Calculated properties

Crystal & Symmetry & Functional & Formation energy per atom [eV per atom] \\
\hline
Cs$_{2}$RbAlCl$_{6}$ (cesium rubidium aluminum chloride) & Fm$\bar{3}$m, #225 & r2SCAN+rVV10 & -2.20 \\
intermetallic SrCaIr$_{2}$ & Amm2, #38 & r2SCAN & -0.35 \\
K$_{9}$BiP$_{4}$S$_{16}$ & P2$_{1}$2$_{1}$2, #18 & r2SCAN+rVV10 & -1.05 \\
Li$_{7}$P$_{3}$S$_{11}$ & P$\bar{1}$, #2 & r2SCAN & -0.97 \\